SrHfF6 (R-3m)
functional: DFT-r2SCAN
energy relative to the Fm-3m structure: 32.63 meV/atom